Computed values

Compound & Space group & Case & Functional & Remark & Isotropic ²⁹Si hyperfine coupling a [MHz] & Axial ²⁹Si hyperfine coupling b (A∥ = a + 2b) [MHz] \\
\hline
c-Si & - & F–Sn defect pair (Fᵢ–Sn_Si), charge 0, spin 1/2, about Cs symmetry, nucleus: Si with 4 Si at 2.36 Å, 4.45 Å from the atom with the most spin, mean of 3 alike & PBEsol on HSE06 geometries & this charge is never the stable one; probably depends on the cell's size; the isotropic part lacks core polarization & -32.7 & 0.18 \\
β-Si₃N₄ & P6₃/m & O–Al defect pair (Oᵢ–Al_Si), charge +1, spin 1, about C1 symmetry, nucleus: Si with 4 N at 1.72 to 1.74 Å, 3.49 Å from the atom with the most spin & r2SCAN on HSE06 geometries & the isotropic part lacks core polarization & 10.7 & 0.19 \\
4H-SiC & P6₃mc & Fe on the Si site (FeSi), 4H polytype, charge 0, spin 2, on the hexagonal site of Si, about Cs symmetry, nucleus: Si with 4 C at 1.87 to 1.89 Å, 3.1 Å from the atom with the most spin, mean of 4 alike & r2SCAN on HSE06 geometries & the isotropic part lacks core polarization & -8.74 & -0.84 \\
quartz (SiO₂) & P3₂21 & O–O defect pair (Oᵢ–Oᵢ), charge -1, spin 1/2, about C1 symmetry, nucleus: Si with 5 O at 1.63 to 2.03 Å, 2.03 Å from the atom with the most spin & DD-PBE0 on HSE06 geometries & the isotropic part lacks core polarization & 4.79 & -0.85 \\